| Compound | Symmetry | Case | Method | E_vac − E_VBM [eV] |
|---|---|---|---|---|
| Sr4CaTe5 | I4/mmm | (110) surface, 6.6 Å film | r²SCAN | 4.9 |